[DFT-r2SCAN] nickel manganese nitride (NiMn5N5) (No. 129): shear modulus = 112 GPa, Young's modulus = 281 GPa
[DFT-r2SCAN] copper germanide (Cu3Ge) (No. 194): shear modulus = 49.2 GPa, Young's modulus = 133 GPa
[r2SCAN+U] magnesium cobalt manganese oxide (MgCo2MnO6) (No. 146): shear modulus = 131 GPa, Young's modulus = 325 GPa
[DFT-r2SCAN] intermetallic Zr2MoTc3 (No. 194): shear modulus = 25 GPa, Young's modulus = 72 GPa
[DFT-r2SCAN] CoS (F-43m): shear modulus = 37 GPa, Young's modulus = 93 GPa
[DFT-r2SCAN] B2 W0.5Mo0.5 (No. 221): shear modulus = 143 GPa, Young's modulus = 371 GPa
[DFT-PBEsol] lanthanum copper silicide (La2Cu3Si5) (No. 99): shear modulus = 64 GPa, Young's modulus = 161 GPa
[DFT-r2SCAN] calcium hafnium zirconium nitride (CaHfZrN3) (No. 156): shear modulus = 152 GPa, Young's modulus = 365 GPa
[DFT-r2SCAN] gold tantalum oxide (AuTa3O8) (No. 72): shear modulus = 96 GPa, Young's modulus = 255 GPa
[r2SCAN+rVV10] ordered Cs2Hg0.5Cd0.5Sn (No. 84): shear modulus = 4 GPa, Young's modulus = 12 GPa
[DFT-r2SCAN] calcium scandium nitride (Ca4Sc3N5) (No. 166): shear modulus = 28 GPa, Young's modulus = 74 GPa
[r2SCAN+rVV10] CdAlSiAs3 (No. 8): shear modulus = 36 GPa, Young's modulus = 93 GPa